Computed values

monoclinic ZrO2, S incorporated on the O sublattice, charge -1, spin 1/2, on the O site with 3 Zr at a mean 2.09 Å, about C1 symmetry, nucleus: Zr with 7 O at 2.06 to 2.30 Å, 5.63 Å from the atom with the most spin
functional: HSE06
remark: not checked against measurements
e²qQ/h (⁹¹Zr): -25.2 MHz
EFG asymmetry parameter η: 0.31